Calculations on H_O (site 1 of 5) in NaBaScSi2O7 (P2_1/m, No. 11) (1 out of 14) with PBEsol yield a total magnetic moment per cell of 1 μB and a largest single-site spin moment (m_max) of 0.095 μB.

With HSE06, we obtain for V_P⁰ (site 2 of 3) in In2PSb (Pm, No. 6) (supercell of 24 atoms) (remark: doubtful) a total magnetic moment per cell of 0.000 μB and a largest single-site spin moment (m_max) of 0.000 μB.

Calculations on a neutral Sr interstitial in Li2SrSe2 (P-3m1) (30-atom cell) with MS2 (remark: doubtful) yield a total magnetic moment per cell of 0.250 μB and a largest single-site spin moment (m_max) of 0.021 μB.

Calculations on Al substituting for Ga (site 2 of 2) in MnGa2O4 (I-4) (1 in 10) with r2SCAN yield a total magnetic moment per cell of 25 μB and a largest single-site spin moment (m_max) of 4.248 μB.

With r2SCAN, we obtain for P_O (site 2 of 4) in UI2O8 (P2_1/c, No. 14) (1 out of 32) a total magnetic moment per cell of 1 μB and a largest single-site spin moment (m_max) of 0.534 μB.

Calculations on Gd_i⁰ in gadolinium sesquichloride (Gd2Cl3) (C2/m, No. 12) (supercell of 30 atoms) with PBEsol yield a total magnetic moment per cell of 92 μB and a largest single-site spin moment (m_max) of 7.103 μB.

With rVV10, we obtain for Zr_Sc in ScBr2I (C2/m, No. 12) (1 out of 8) a total magnetic moment per cell of 1 μB and a largest single-site spin moment (m_max) of 0.453 μB.

With LDA, we obtain for V_In⁰ (site 7 of 7) in In7AlP4As4 (Pm, No. 6) (supercell of 32 atoms) (remark: doubtful: the moment doesn't fit the electron count, so bands are partly filled on this k-mesh) a total magnetic moment per cell of 0.862 μB and a largest single-site spin moment (m_max) of 0.279 μB.

With LDA, we obtain for Ga_Cd in MgCdZnS3 (Cm, No. 8) (16.7% Ga substitution) (remark: doubtful: the moment doesn't fit the electron count, so bands are partly filled on this k-mesh) a total magnetic moment per cell of 0.877 μB and a largest single-site spin moment (m_max) of 0.238 μB.

With r2SCAN+D3(BJ), we obtain for Cd_Al (site 1 of 3) in In2Ga3Al3N8 (R3m, No. 160) (16.7% Cd substitution) (remark: doubtful: the moment doesn't fit the electron count, so bands are partly filled on this k-mesh) a total magnetic moment per cell of 0.605 μB and a largest single-site spin moment (m_max) of 0.391 μB.

Calculations on V_Gd⁰ (8-fold site) in Gd3BiO7 (Cmcm, No. 63) (supercell of 44 atoms) with PBEsol yield a total magnetic moment per cell of 74 μB and a largest single-site spin moment (m_max) of 6.870 μB.

Calculations on Te substituting for Cl (site 1 of 2) in Cs4AuHCl2 (P2/m) (1 in 8) with MS-PBEl yield a total magnetic moment per cell of 1 μB and a largest single-site spin moment (m_max) of 0.416 μB.